PBEsol run on (1 1 0) SnAuCa4N2 surface in Amm2, #38, slab thickness = 5.7 Å finished: surface energy per unit area = 0.84 J/m2
optB88-vdW run on Ga4In2As5Sb in C2, #5, neutral arsenic vacancy (VAs) (site 2 of 3), 24-atom supercell, referenced to the pure elements (remark: doubtful: it includes the strain energy of another functional's geometry) finished: energy of formation = 1.97 eV
LDA run on V2CS in R-3m, #166, iodine incorporated on the sulfur sublattice (I_S), substituted fraction x = 1/7 finished: density of electronic states g(E) within roughly 0.4 eV on either side of the Fermi level = 0.699 states/eV per atom
r2SCAN run on Hf2CSb in R-3m, (11-20) surface, 5.1 Å film finished: surface energy per unit area = 1.86 J/m2